formula & symmetry & system & theory & d_min(Rh–O), q = -1 [angstrom] & distance of the Rh atom from the lattice site, charge -1 [angstrom] \\
\hline
ZnInGaO4 & R3m & Rh_Ga & DD-RSH-CAM & 2.03 & 0.16 \\